DFT results

- CdCoGe2O6 in C2/c: r²SCAN+U magnetic moment 0.00 μB/atom
- C₆H₁₂Cl₂CuN₄O₄ in #14: r²SCAN+rVV10 magnetic moment 0.03 μB/atom
- Ru₄Bi₃SrO₁₄ in #5: r2SCAN meta-GGA magnetic moment 0.03 μB/atom
- UAgCsS₃ in #63: r²SCAN+rVV10 magnetic moment 0.33 μB/atom
- RuAuF₆ in #12: r²SCAN+rVV10 magnetic moment 0.00 μB/atom
- IrMnBaAs₂ in #119: r2SCAN meta-GGA magnetic moment 0.00 μB/atom
- In₂Eu₅Sb₆ in #55: r²SCAN+rVV10 magnetic moment 2.68 μB/atom
- Ni₂MgRb₃F₉ in #164: r²SCAN+U magnetic moment 0.00 μB/atom
- PaPtRbTe₃ in #63: r²SCAN+rVV10 magnetic moment 0.00 μB/atom
- Fe₈ZrSc₃ in #160: r2SCAN meta-GGA magnetic moment 1.14 μB/atom
- V₆O₅F₁₉ in #1: r²SCAN+U+rVV10 magnetic moment 0.00 μB/atom
- AlIrNiTa in #216: r2SCAN meta-GGA magnetic moment 0.23 μB/atom
- ZnNiFe4O8 in R3m: r²SCAN+U magnetic moment 0.86 μB/atom [observed: Zn0.5Ni0.5Fe2O4 (alloy, spinel, Fd-3m): saturation moment per atom = 0.714 μB (low temperature)]
- IrBaLi₂Cl₈ in #2: r²SCAN+rVV10 magnetic moment 0.00 μB/atom
- Gd₂PbSi₂S₈ in #9: r2SCAN meta-GGA magnetic moment 0.00 μB/atom
- AlAuFe₂ in #139: r2SCAN meta-GGA magnetic moment 1.35 μB/atom
- BaAlP₂O₈ in #164: r2SCAN meta-GGA magnetic moment 0.08 μB/atom
- Rh₆FeCr₃ in #11: r2SCAN meta-GGA magnetic moment 0.00 μB/atom
- Cu₂ZrCa in #123: r2SCAN meta-GGA magnetic moment 0.00 μB/atom
- Sr2CeYCu2RuO10 in I4mm: r²SCAN+U magnetic moment 0.00 μB/atom
- RhSr₆Sb₂ in #189: r²SCAN+rVV10 magnetic moment 0.00 μB/atom
- Mn₃MgBr₈ in #166: r²SCAN+U+rVV10 magnetic moment 0.00 μB/atom
- MgZr4Co2In4 in P2/m: r2SCAN meta-GGA magnetic moment 0.04 μB/atom
- V₃CrMg₂S₈ in #166: r2SCAN meta-GGA magnetic moment 0.64 μB/atom